1. underdense amorphous InGaZnO4 of density 5.53 g/cm³, O atom (bonded to 2 In and 1 Zn; 1.98 Å from the defect) at an O vacancy holding two H (charge +2; as one H on metal and a hydroxyl; the missing O was bonded to 4 In; nearest metals In at 2.3 Å, In at 2.3 Å, In at 2.3 Å, In at 2.6 Å and Ga at 3.6 Å): LAK on r2SCAN geometries (remark: such values missed their lab check; a learned potential made the glass) ¹⁷O quadrupole coupling constant (C_Q) -4.96 MHz
2. amorphous mixed oxide of indium, gallium and zinc in the atomic proportions 2:1:1, O atom (bonded to 2 In, 1 Ga and 1 Zn at 2.02 to 2.22 Å), defect-free, melt-quenched sample 4: HSE06 on r2SCAN geometries (remark: such values missed their lab check; a learned potential made the glass) ¹⁷O quadrupole coupling constant (C_Q) -1.39 MHz